DFT results

At the PET-MAD-S 1.6 (machine-learned potential) level, ZrTaSi (zirconium tantalum silicide) (P4/nmm) shows a volume of 18.2 Å³ per atom.